Simulation summary

We ran WC on neutral In_Sc (site 2 of 2) in rhombohedral ordered Sc0.8In0.2N (R-3m, No. 166) (30-atom cell, from the pure elements) (remark: doubtful: it includes the strain energy of another functional's geometry) and found that its formation enthalpy is 5.0 eV.